According to DFT (PBEsol), CaSn (space group Cmcm) has a V/N of 29.4 Å3/atom.